When alpha-AlF3 is calculated with DFT (r2SCAN), the average partial charge on aluminum by Bader partitioning is 2.66 e and the average partial charge on fluorine by Bader partitioning is -0.89 e.
We ran hybrid DFT (HSE06) on K8As2O in #2 and found that its theoretical direct band gap is 0.26 eV, its theoretical SOC-corrected band gap is 0.16 eV and its theoretical minimum vertical band gap in the presence of SOC is 0.21 eV.
We ran DFT (r2SCAN) on Ta3GaN in Cmcm and found that its mean atomic volume is 14 Å³/atom.
We ran DFT (r2SCAN) on TlEuW2O8 in #15 and found that its me* at 12° from the (100) plane normal is 7.8 m_e, its b-axis electron effective mass is 16 m_e and its electron effective mass in a direction tilted 12 degrees from the c axis is 27 m_e.
We ran DFT (r2SCAN) on YZr2Al6 in P6/mmm and found that its average partial charge on yttrium by Bader partitioning is 1.33 e, its average partial charge on zirconium by Bader partitioning is 1.12 e and its average partial charge on aluminum by Bader partitioning is -0.59 e.
When KCaPSe4 in #11 is calculated with r2SCAN+rVV10, the shortest P–Se distance is 2.19 angstrom, the shortest Ca–Se distance is 2.97 angstrom and the shortest K–Se distance is 3.35 angstrom.
When Mn2VAl in #225 is calculated with DFT (r2SCAN) (remark: metallic, and in good metals electrons carry most of the heat), the B/G is 1.31, the speed of longitudinal sound waves is 6.19 km s⁻¹, the transverse wave speed cT is 3.81 km s⁻¹, the vm is 4.20 km s⁻¹, the characteristic Debye temperature Θ is 521 K and the theoretical minimum κL is 1.3 W/mK.
We ran DFT (r2SCAN) on Sr3Pd4Sn7 in #12 and found that its E_form is -0.6 eV per atom.
When Eu2Ni4GeSi3 in #99 is calculated with DFT (r2SCAN), the electric field gradient (EFG) Vzz at germanium nuclei is 7.57 ×10²¹ V/m², the electric field gradient asymmetry η at the germanium nucleus is 0.01, the magnitude of e²qQ/h at the Ge site is 35.9 MHz and the highest-frequency Ge NQR line is 5.98 MHz.
When AgRh2F11 in #140 is calculated with DFT (r2SCAN), the plasma energy is 0.52 eV, the r.m.s. Fermi speed is 0.60 ×10⁵ m/s, the electrical resistivity times electron MFP is 113 ×10⁻¹⁶ Ω m², the lowest Drude plasma frequency is 0.47 eV, the Drude plasma energy (maximum over directions) is 0.55 eV and the resistivity–mean free path product along the best axis is 106 ×10⁻¹⁶ Ω m².
When Hf2AuC in #63 is calculated with DFT (r2SCAN), the electronic density of states N(EF) with SO coupling is 0.49 per eV per atom.
When Hf3ZnN in Cmcm is calculated with DFT (r2SCAN), the theoretical SOC-corrected band gap is 0.00 eV.
When C16H10ClN3O2Zn in #11 is calculated with r2SCAN+rVV10, the energy spacing of the two uppermost valence bands is 0.13 eV.
We ran r2SCAN+U on CuRuO3F in #2 and found that its occupation n_2p per F atom is 5.6 and its centroid of the occupied F 2p PDOS (E_VBM = 0) is -4.49 eV.
We ran DFT (r2SCAN) on Sr2Ni3CuAs4 in #115 and found that its shear modulus is 48.6 GPa, its tensile modulus is 125 GPa, its Poisson's ratio σ is 0.28, its ρ is 6.79 g/cm^3, its bulk modulus (K) is 95.9 GPa and its universal anisotropy index (5G_V/GR + KV/KR − 6) is 0.24.
We ran r2SCAN+rVV10 shifted to the HSE06 gap on In3PaBr7 in #8 and found that its photon energy hν at the 1 per micron onset of direct absorption is 3.81 eV, its theoretical blueshift of the absorption onset from the bandgap is 0.93 eV, its photon energy hν at the 10 per micron onset of direct absorption is 3.96 eV, its direct absorption coefficient at 589 nm is 0.00 per μm and its theoretical maximum power conversion efficiency of a 0.5 μm thick solar cell from direct absorption is 1.8 %.